PbCu2CdTe3Se (Cm, no. 8) was studied in r2SCAN+rVV10, where its B0 equals 51 GPa.

Rh7Pd (Fm-3m, no. 225) was studied in DFT-r2SCAN, where its B0 equals 269 GPa.

LaCu4Al (Cmmm, no. 65) was studied in DFT-r2SCAN, where its B0 equals 103 GPa.

Sc2GeO2 (I4/mmm, no. 139) was studied in r2SCAN+rVV10, where its B0 equals 86 GPa.

Within DFT-r2SCAN, wolframite-type GaTaO4 is found to have a B0 of 224 GPa.

When YAl2 (Fd-3m) is measured, the bulk modulus is 80 GPa. Within DFT-r2SCAN, YAl2 (Fd-3m) is found to have a B0 of 86 GPa.

Within DFT-r2SCAN, Ir2Si (Pnma, no. 62) is found to have a B0 of 303 GPa.

Within DFT-r2SCAN, Ag2CdGeTe4 (I-4, no. 82) is found to have a B0 of 43 GPa.

Within r2SCAN+rVV10, KIn2Sn3 (P-3m1, no. 164) is found to have a B0 of 24 GPa.

Li4Fe2Si3O10 (C2/c, no. 15) was studied in r2SCAN+U, where its B0 equals 87 GPa.

orthorhombic CaMoO3 was studied in r2SCAN+U, where its B0 equals 179 GPa.

Within r2SCAN+U, CoSn(PO4)2 (C2/m, no. 12) is found to have a B0 of 92 GPa.

BaSr2Mn2Si4O14 (C2) was studied in DFT-r2SCAN, where its B0 equals 107 GPa.

Within r2SCAN+D4, ordered GeSe0.25S0.75 (P-1, no. 2) is found to have a B0 of 27 GPa.

Within DFT-r2SCAN, HfZr5C4 (C2/m) is found to have a B0 of 164 GPa.

Sc7Ni2Te2 (Imm2, no. 44) was studied in DFT-r2SCAN, where its B0 equals 77 GPa.

AlGeO3 (P-31m, no. 162) was studied in DFT-r2SCAN, where its B0 equals 137 GPa.

Within DFT-r2SCAN, YMn2B6 (Immm, no. 71) is found to have a B0 of 207 GPa.

La2Te (R-3m, no. 166) was studied in DFT-r2SCAN, where its B0 equals 34 GPa.

Within r2SCAN+rVV10, MgMnF6 (R-3) is found to have a B0 of 40 GPa.

NaSbTeO6 (P-31c, no. 163) was studied in DFT-r2SCAN, where its B0 equals 67 GPa.

Au8GeS6 (Pna2_1, no. 33) was studied in DFT-r2SCAN, where its B0 equals 27 GPa.

Within DFT-r2SCAN, ordered UGe1.5Si1.5 (Pmmm, no. 47) is found to have a B0 of 99 GPa.

Within DFT-r2SCAN, YCoC2 (Amm2, no. 38) is found to have a B0 of 179 GPa.